HSE run on O at an interstitial site in a-InGaZnO₄, at a site where it rests at charge 0 as a peroxide ion, with O bonded to Ga at 2.04 Å, Zn at 2.16 Å, In at 2.27 Å, and O bonded to Ga at 2.06 Å, Ga at 2.15 Å, In at 2.42 Å (remark: a learned potential made the glass; not checked against measurements, and a related check on crystals missed; a single hole may be bound too weakly; one site in one model) finished: effective U parameter (correlation energy) = -0.55 eV
HSE06 (relaxed in HSE06) run on interstitial O in amorphous Ga-Zn oxide (Ga:Zn = 1:5), at a site where it rests at charge 0 as a peroxide ion, with O bonded to Ga at 1.94 Å, Zn at 2.05 Å, Zn at 2.23 Å, and O bonded to Zn at 1.97 Å, Zn at 2.14 Å (remark: a learned potential made the glass; not checked against measurements, and a related check on crystals missed; one site in one model; a lower form of another sort isn't counted) finished: effective U parameter (correlation energy) = -0.67 eV
HSE06 (relaxed in HSE06) run on O_i in a-In-Ga-Zn-O (In:Ga:Zn = 2:3:1), site with a peroxo bridge for q = 0, linking two In (2.13, 2.19 Å) on one O to Ga (2.00 Å) and Zn (2.01 Å) on the other (remark: a learned potential made the glass; not checked against measurements, and a related check on crystals missed; one site in one model) finished: effective U parameter (correlation energy) = -1.50 eV
r²SCAN run on O_i in a-Ga-Zn-O (Ga:Zn = 5:1), where at net charge 0 the defect is a peroxide dumbbell, its two O ends bound to Ga at 1.94/2.03 Å and 1.91/2.08 Å respectively (remark: a learned potential made the glass; not checked against measurements, and a related check on crystals missed; a single hole may be bound too weakly; one site in one model; a lower form of another sort isn't counted) finished: effective U parameter (correlation energy) = -0.54 eV
r²SCAN run on interstitial hydrogen near the interface of SiO₂ with Si₀.₇₅Ge₀.₂₅(110) pseudomorphically strained to Si, within amorphous SiO₂, 5.2 Å off interface 2, attached to 1 O in charge state q = +1, to 1 Si in charge state q = -1 (remark: one site in one model; its depth differs with its charge; the same calculation in HSE06 missed its lab check) finished: effective electron correlation energy, U_eff, of the defect in charge state 0 = -1.23 eV
HISS run on interstitial H near the interface of SiO2 on the polar faces of 4H-SiC (model 3), 5.0 Å into the 4H-SiC from interface 1, the Si face, (0001), of 4H-SiC against SiO2, bonded to 1 C + 1 Si at charge +1, bonded to 4 Si at charge -1 (remark: one site in one model; its depth differs with its charge; the same calculation in HSE06 missed its lab check) finished: effective electron correlation energy, U_eff, of the defect in charge state 0 = -1.52 eV
TASK run on oxygen vacancy near the a-Al₂O₃/a-InGaZnO₄ interface, site in the amorphous Al₂O₃ film, 5.1 Å off interface 1, CN = 4 (Al) (remark: one site in one model; a nearby site is lower; a lower state of another sort isn't counted; a lower structure may be missing; the same calculation in HSE06 missed its lab check) finished: effective electron correlation energy, U_eff, of the defect in charge state +1 = -0.20 eV
HSE run on N on O's site in amorphous In-Ga oxide (In:Ga = 1:2), at an O site originally bonded to Ga at 1.83 Å, In at 2.06 Å, In at 2.15 Å (remark: a learned potential made the glass; not checked against measurements, and a related check on crystals missed; a single hole may be bound too weakly; one site in one model) finished: effective U parameter (correlation energy) = -1.12 eV
HISS run on N_O defect in a-In-Ga-Zn-O with a cation ratio of In:Ga:Zn = 1:1:2, site: O, original bonds: O–Ga 1.84 Å, O–Ga 1.88 Å, O–Zn 1.97 Å (remark: a learned potential made the glass; not checked against measurements, and a related check on crystals missed; a single hole may be bound too weakly; one site in one model; includes a lasting rearrangement of the glass) finished: effective U parameter (correlation energy) = -0.07 eV
HISS run on N_O defect in a-Ga-Zn-O (Ga/Zn = 1/2), at an O position whose bonds to Zn were 1.96, 1.97, 1.99 and 2.00 Å long before the defect was created (remark: a learned potential made the glass; not checked against measurements, and a related check on crystals missed; a single hole may be bound too weakly; one site in one model) finished: effective U parameter (correlation energy) = 1.29 eV
HISS run on a Ga dangling bond (backed by three N) near the interface of Si3N4 on the polar faces of GaN, 0.6 Å into the GaN from interface 1, the Ga face, (0001), of GaN against Si3N4 (remark: one site in one model; the same calculation in HSE06 failed its lab check on Si and SiC) finished: effective electron correlation energy, U_eff, of the defect in charge state 0 = 0.65 eV
HISS run on molecular O₂ at an interstitial site in a-In₂O₃, void-adjacent site where it sits as triplet O₂ in charge state 0, one O not bonded to any metal, the other bonded to In at 2.54 Å (remark: a learned potential made the glass; not checked against measurements, and a related check on crystals missed; one site in one model) finished: effective U parameter (correlation energy) = 0.61 eV
TASK run on oxygen vacancy near the a-HfO₂/a-Al₂O₃ interface, 0.5 Å deep in the a-Al₂O₃ layer measured from interface 2, bonded to 2 Al and 1 Hf (remark: one site in one model; the same calculation in HSE06 missed its lab check) finished: effective electron correlation energy, U_eff, of the defect in charge state 0 = 2.00 eV, effective electron correlation energy, U_eff, of the defect in charge state -1 = -0.09 eV
HISS run on oxygen vacancy near the a-HfO₂/a-InGaZnO₄ interface, 1.4 Å deep in the a-InGaZnO₄ layer measured from interface 1, bonded to 1 Ga and 2 Zn (remark: one site in one model; includes a wider rearrangement of the stack; the carrier is trapped on other atoms nearby; not converged with the cell's size; a lower structure may be missing; the same calculation in HSE06 missed its lab check) finished: effective electron correlation energy, U_eff, of the defect in charge state +1 = -0.83 eV
HSE run on an interstitial O2 molecule in amorphous In-Zn oxide (In:Zn = 1:3), at a site beside a void where it rests at charge 0 as a triplet O2 molecule, with O bonded to no metal, and O bonded to Zn at 2.47 Å (remark: a learned potential made the glass; not checked against measurements, and a related check on crystals missed; one site in one model; includes a lasting rearrangement of the glass) finished: effective U parameter (correlation energy) = 0.30 eV
TASK run on an N vacancy near the interface of SiO2 on GaN(1-100), 3.4 Å into the GaN from interface 2, at a site bonded to 4 Ga (remark: one site in one model; the same calculation in HSE06 missed its lab check) finished: effective electron correlation energy, U_eff, of the defect in charge state +2 = -0.17 eV, effective electron correlation energy, U_eff, of the defect in charge state +1 = 2.50 eV, effective electron correlation energy, U_eff, of the defect in charge state 0 = 0.12 eV
HSE run on interstitial O in amorphous In-Zn oxide (In:Zn = 1:1), at a site where it rests at charge 0 as a peroxide ion, with O bonded to In at 2.16 Å, In at 2.16 Å, and O bonded to Zn at 2.01 Å, In at 2.23 Å (remark: a learned potential made the glass; not checked against measurements, and a related check on crystals missed; a single hole may be bound too weakly; one site in one model) finished: effective U parameter (correlation energy) = -1.27 eV
TASK run on vacant O site near the junction of Al₂O₃ with the (001) surface of Si, d = 5.4 Å into a-Al₂O₃ from interface #1, Si(001) (upper face)/Al₂O₃, site CN = 4 (to Al) (remark: one site in one model; not converged with the cell's size; a lower structure may be missing; the same calculation in HSE06 missed its lab check) finished: effective electron correlation energy, U_eff, of the defect in charge state +1 = -0.57 eV
r²SCAN run on peroxide O-O dimer (self-trapped holes, defect charge +2) in amorphous In-Zn-O (5:1 In:Zn), on atoms within a few Å of an O site at the top of the valence band, originally bonded to Zn at 1.97 Å, Zn at 1.99 Å, In at 2.11 Å, In at 2.28 Å (remark: a learned potential made the glass; not checked against measurements, and a related check on crystals missed; a single hole may be bound too weakly; one site in one model; the holes would rather be in the valence band) finished: effective U parameter (correlation energy) = 0.23 eV
TASK run on an As vacancy near the interface of Al2O3 on cation-terminated In0.5Ga0.5As(001), 1.9 Å into the In0.5Ga0.5As from interface 2, the lower cation-terminated (001) face of In0.5Ga0.5As against Al2O3, at a site bonded to 2 Ga + 2 In (remark: one site in one model; includes a wider rearrangement of the stack; the defect moves or rebonds away from this site; the same calculation in HSE06 missed its lab check) finished: effective electron correlation energy, U_eff, of the defect in charge state +2 = -0.56 eV, effective electron correlation energy, U_eff, of the defect in charge state +1 = 0.92 eV
HISS run on interstitial-type O defect near the boundary of non-crystalline Al₂O₃ on non-crystalline InGa₃Zn₂O₈, 0.9 Å into the amorphous InGa3Zn2O8 from interface 2, bonded to 1 Al + 1 Ga + 1 O at charge +2, bonded to 1 Ga + 1 In + 1 Zn at charge -2 (remark: one site in one model; the same calculation in HSE06 missed its lab check) finished: effective electron correlation energy, U_eff, of the defect in charge state +1 = -0.43 eV
TASK run on V_O near the interface of amorphous SiO₂ deposited on monolayer MoS₂, site in the amorphous SiO₂ film, 1.8 Å off interface 1, CN = 2 (Si) (remark: one site in one model; includes a wider rearrangement of the stack; not converged with the cell's size; the same calculation in HSE06 missed its lab check) finished: effective electron correlation energy, U_eff, of the defect in charge state +1 = -1.20 eV
HSE06 (relaxed in HSE06) run on O_i in a-In-Ga-Zn-O (In:Ga:Zn = 1:4:1), where, in charge state 0, a peroxide bond joins an O lying 1.96 Å from Ga and 2.28 Å from In to an O lying 1.97 and 2.11 Å from two Ga atoms (remark: a learned potential made the glass; not checked against measurements, and a related check on crystals missed; one site in one model) finished: effective U parameter (correlation energy) = -1.33 eV
HISS run on threefold-coordinated Si atom (Si_2O≡Si•) near the interface of La-doped HfO₂/SiO₂ on Si(001), at a depth of 0.4 Å in Si, measured from interface 4 between its lower (001) face and SiO₂ (remark: one site in one model; the same calculation in HSE06 failed its lab check) finished: effective electron correlation energy, U_eff, of the defect in charge state 0 = 1.13 eV
HSE06 (relaxed in HSE06) run on O_i in a-In-Ga-Zn-O (In:Ga:Zn = 2:1:3), at a site where it rests at charge 0 as a peroxide ion, with O bonded to In at 2.16 Å, In at 2.25 Å, In at 2.29 Å, and O bonded to Zn at 2.07 Å, Zn at 2.10 Å (remark: a learned potential made the glass; not checked against measurements, and a related check on crystals missed; one site in one model; includes a lasting rearrangement of the glass; a lower form of another sort isn't counted) finished: effective U parameter (correlation energy) = -0.90 eV
HSE run on N_O defect in a-In-Ga-Zn-O with a cation ratio of In:Ga:Zn = 4:2:3, site-averaged value (remark: a learned potential made the glass; not checked against measurements, and a related check on crystals missed; a single hole may be bound too weakly) finished: effective U parameter (correlation energy) = 0.02 eV
r²SCAN run on interstitial O₂ in a-InGaZnO with In:Ga:Zn = 3:1:2, averaged over sites bordering voids (remark: a learned potential made the glass; not checked against measurements, and a related check on crystals missed) finished: effective U parameter (correlation energy) = 0.17 eV
HISS run on N on O's site in amorphous In-Ga-Zn oxide (In:Ga:Zn = 3:2:1), mean over sites (remark: a learned potential made the glass; not checked against measurements, and a related check on crystals missed; a single hole may be bound too weakly) finished: effective U parameter (correlation energy) = 0.30 eV
r2SCAN+rVV10 run on V_O near the interface of amorphous HfO₂ deposited on monolayer WSe₂, site in the amorphous HfO₂ film, 2.0 Å off interface 2, CN = 3 (Hf) (remark: one site in one model; the defect moves or rebonds away from this site; a lower structure may be missing; the same calculation in HSE06 missed its lab check) finished: effective electron correlation energy, U_eff, of the defect in charge state +1 = -2.07 eV
HSE run on interstitial Hf near the interface of monoclinic HfO2(001) on amorphous SiO2, 1.1 Å into the amorphous SiO2 from interface 2, bonded to 5 O at charge +4, bonded to 6 O at charge -2 (remark: one site in one model; includes a wider rearrangement of the stack; the defect moves or rebonds away from this site; not converged with the cell's size; this method missed its lab check) finished: effective electron correlation energy, U_eff, of the defect in charge state +3 = -1.46 eV
HSE06 (relaxed in HSE06) run on O at an interstitial site in a-Ga₂O₃, at a site where it rests at charge 0 as a peroxide ion, with O bonded to Ga at 2.14 Å, Ga at 2.16 Å, and O bonded to Ga at 1.84 Å (remark: a learned potential made the glass; not checked against measurements, and a related check on crystals missed; one site in one model) finished: effective U parameter (correlation energy) = -0.99 eV
r²SCAN run on vacant N site near the junction of Si₃N₄ with the (001) surface of Si, site in the amorphous Si₃N₄ film, 3.7 Å off interface 1, CN = 3 (Si) (remark: one site in one model; the same calculation in HSE06 missed its lab check) finished: effective electron correlation energy, U_eff, of the defect in charge state 0 = 0.35 eV